crystal  system  functional  remark  mean internuclear distance r of the bonds taking part in the stretch [angstrom]  interatomic force constant along the bond axis, from the Cartesian Hessian [eV/Å²]  contribution of the assigned motion to the band [%]
Si(110) surface with all other sites capped by H  band of the symmetric Si-Cl stretch of Cl bonded to Si (mixed with the Si-Si stretch of SiH bonded to two Cl and Si; one mode per cell) at the reacting site after the step SiH2Cl2(g) → SiHCl2* + H* (at two bonded surface atoms (bare Si and bare Si)), slab model with a cell area of 1.3 nm²  r²SCAN+rVV10  the product may have lower forms  2.057  14.3  63